Computed values

r2SCAN meta-GGA gives Ag2Al2La in P4/nmm a plasma frequency of 4.71 eV, an rms band velocity at the Fermi level of 5.56 ×10⁵ m/s, a resistivity–mean free path product (ρλ) of 13.3 ×10⁻¹⁶ Ω m², a min. plasma freq. of 3.88 eV, a Drude plasma energy (maximum over directions) of 5.07 eV and a ρλ product along the best axis of 11.5 ×10⁻¹⁶ Ω m².
r2SCAN+U predicts that F4Hg2Pu in C2/m has a plasma frequency of 2.57 eV, an rms band velocity at the Fermi level of 2.71 ×10⁵ m/s, a resistivity–mean free path product (ρλ) of 47.6 ×10⁻¹⁶ Ω m², a min. plasma freq. of 0.16 eV, a Drude plasma energy (maximum over directions) of 4.01 eV and a ρλ product along the best axis of 23.1 ×10⁻¹⁶ Ω m².